First-principles data

According to HSE06@PBE, ordered Hg2Sn0.5Ge0.5Se4 [C2, No. 5] (+2.4% [010] uniaxial strain) has a calculated smallest direct gap of 0.987 eV.
According to HSE06@PBE, ordered In1.5Ga0.5O3 [R3, No. 146] (+1.2% [0001]/[11-20] shear strain) has a calculated smallest direct gap of 2.686 eV.